Computed values

[PBE0-D3(BJ)//ωB97X-D3(BJ)] the gas-phase dissociative electron attachment e⁻ + Al(OSiH3) → Al + SiH3O⁻ (remark: not checked against measurements): thermochemical threshold energy at 0 K = 2.63 eV